According to OFR2, W4TaTi3 [Cmm2, #35] has a density of states within about 0.2 eV of the Fermi level of 1.192 states/eV per atom.